First-principles data

NbN, slab model of the (10-10) surface, thickness of about 10 Å, with substitution of the outermost Nb by Ta by RPBE => near-Fermi-level density of states (DOS, window half-width ≈ 0.2 eV) 0.451 states/eV per atom
In5GaSe6, sheet by PBE0@PBE (remark: doubtful) => valence band maximum below the vacuum level 6.68 eV
V2ON (P4/mmm) by LDA => volume per atom 8.4 Å³/atom
ordered SrAl0.25Ga0.75SiH (P3m1) by PET-OMat-S (machine-learned potential) => ΘD (elastic) 408.7 K
MgZnO2, (110) film, about 8 Å thick ({100} on the underlying cubic axes) by HSE06@PBE => valence band maximum below the vacuum level 5.87 eV
TiNbCN (P-1), neutral Ti vacancy, calculated in a cell of 32 atoms by r²SCAN => average displacement of first-nearest-neighbor atoms away from the defect site 0.083 Å, maximum host-atom displacement 0.164 Å
ordered Mg0.6Cd0.4O(010) surface (Immm), 6.7 Å thick layer by PBE => EA 3.36 eV
ordered ThSi0.5Ge0.5O4 (I-4m2) by LDA (remark: doubtful: it includes the strain energy of another functional's geometry) => E_f -3.45 eV atom⁻¹
Hf2WTiO8 (Cmmm), neutral O vacancy (next to 2 Hf and 1 Ti), calculated in a cell of 24 atoms by LDA => near-Fermi-level density of states (DOS, window half-width ≈ 0.4 eV) 0.539 states/eV per atom
SnGeO4 (I41md) by HSE06 => calculated band-gap energy 2.53 eV
Bi3SbTe6 (Cm), nanosheet, 1-layer-thick film by PET-MAD-S 1.6+D3(BJ) (machine-learned potential) => E_f -0.19 eV atom⁻¹
Si5Ge3 (P1) by PBE => E_f 0.17 eV atom⁻¹
ordered In0.5Ga0.5Se (R3m), nanosheet, 3L by HSE06@PBE (remark: doubtful) => valence band maximum below the vacuum level 5.51 eV
TlGaSeTe (R3m), sheet, 4 layers by PBE+D3(BJ) (remark: doubtful) => work function φ 4.80 eV
CuPt-ordered In0.5Al0.5P(11-20) surface, 8.0 Å thick layer by PBEsol => valence band maximum below the vacuum level 5.55 eV
wurtzite CdTe(11-20) surface, 14.0 Å thick layer by RPBE+D3 => EA 3.90 eV [lab value: CdTe (F-43m): electron affinity = 4.5 eV (300 K)]
Li3Al2 (R-3m), (0001) surface, 14.1 Å film by PBE+D3(BJ) => work function φ 4.18 eV
Si3C (Imm2), B substituting for Si (site 3 of 3), 1 in 24 by PBEsol => unit-cell edge length a 3.288 Å, lattice parameter b 11.48 Å, c-axis length 6.066 Å, average bond length at the dopant site (2 nearest neighbors) 1.779 Å, ΔV_atom/V_atom -2.756 %
Mo6IrCu (P4/mmm) by r²SCAN => near-Fermi-level density of states (DOS, window half-width ≈ 0.4 eV) 0.788 states/eV per atom
ordered MgGe0.5Si0.5N2 (P21), B-for-Si substitution, substitution level 1/4 by PBEsol => unit-cell edge length a 5.352 Å, lattice parameter b 5.024 Å, c-axis length 6.527 Å, average bond length at the dopant site (4 nearest neighbors) 1.608 Å, ΔV_atom/V_atom -1.997 %
PbCdSnTe3 (P3m1) by PBEsol => E_f -0.29 eV atom⁻¹
Fe2Ni(110) surface (Cmme), 5.8 Å thick layer by PET-OMat-S (machine-learned potential) (remark: doubtful: the cell's symmetry or starting geometry may have kept it from a lower structure) => surface energy per unit area 2.50 J/m2
KNaTiO3 (C2/c) by PBEsol => mean separation ⟨d⟩ between potassium and its 4 closest neighbors 2.831 Å
BaSrF2Cl2 (Imma), (110) surface, 8.6 Å film by PBE+D4 => EA 1.34 eV